F_O in the Ti3AlC(001)/m-HfO2(001)/Ti3AlC(001) stack, 8.6 Å from the electrode's outer plane at interface 1, in the monoclinic HfO2, at a site bonded to 3 Hf, 7.5×10¹³ per cm²; LAK (remark: one site in one model; far spins add noise; not checked against measurements); ΔE_f at the gate-electrode Fermi level, F2 and O2 molecules as references: 0.89 eV
N-for-O substitution in a monoclinic HfO2(010) stack with TiN(001) electrodes on both sides, 2.1 Å from the electrode's outer plane at interface 1, at a site bonded to 3 Hf + 1 Ti, 9.4×10¹³ per cm²; r2SCAN (remark: one site in one model; includes another atom's leaving its site; includes a wider rearrangement of the stack; not checked against measurements); ΔE_f at the gate-electrode Fermi level, N2 and O2 molecules as references: 1.63 eV
Al on Ti's site in a stack of monoclinic ZrO2(010) between TiN(001) electrodes with 5.5 more O per nm², 1.0 Å from the electrode's outer plane at interface 1, at a site bonded to 5 N + 1 O, 9.2×10¹³ per cm²; HSE06 (remark: one site in one model; the defect moves or rebonds away from this site; a hybrid's energy for a metal is a doubtful reference; not checked against measurements); E_f at the electrode Fermi level, relative to fcc Al and hcp Ti: 1.43 eV
La on Si's site in a stack of amorphous SiO2 between Ru(0001) electrodes with 1.1 more O per nm², 9.6 Å from the electrode's outer plane at interface 1, in the amorphous SiO2, at a site bonded to 4 O, 10.5×10¹³ per cm²; r2SCAN (remark: one site in one model; a lone defect's would differ; not checked against measurements); formation energy at the electrode's Fermi level (against double hcp La and Si): 1.62 eV